Calculated properties

We ran PBEsol+DMFT on Ag2AlMn2S6 (C2/m) and found that its theoretical band gap is 0.0 eV. When Ag2BiF8Sb (I4/mmm) is calculated with SCAN, the theoretical band gap is 2.1 eV. We ran AM05 on a (110) slab of InMg2Y3 (P4/mmm) (8.0 Å thick) and found that its theoretical band gap is 0.0 eV. When Bi2O3 (P31c) is calculated with DD-RSH-CAM, the theoretical band gap is 2.8 eV. As measured, Bi2O3 (P21/c) has a band gap of 2.8 eV (approximate). We ran MS1 on Nb2Mo3 (P4/mmm) and found that its theoretical band gap is 0.0 eV. When a (100) slab of GaPd2Sr2 (Fdd2) (5.1 Å thick) is calculated with SG4, the theoretical band gap is 0.0 eV. When the (11-20) surface of ScZr2Rh4Zn (R-3m) (6.7 Å film) is calculated with HSE, the theoretical band gap is 0.0 eV. When Ta3V2Ni (Cmmm) is calculated with r2SCAN-L, the theoretical band gap is 0.0 eV. When BiCs2F6 (Fm-3m) is calculated with HSE, the theoretical band gap is 0.0 eV. We ran HSE on a (100)-oriented film of AlCaPt (t ≈ 7 Å, outermost Al atoms replaced with Si) and found that its theoretical band gap is 0.0 eV. When the (100) surface of GdF3 (Pnma) (9.8 Å film) is calculated with HSE, the theoretical band gap is 7.4 eV. Experiment gives GdF3 (Pnma) a band gap of 11.0 eV (film). When a (100)-oriented film of AlCaGa2Mg (t ≈ 11 Å, outermost Al atoms replaced with Sn) is calculated with GGA-PBEsol, the theoretical band gap is 0.0 eV.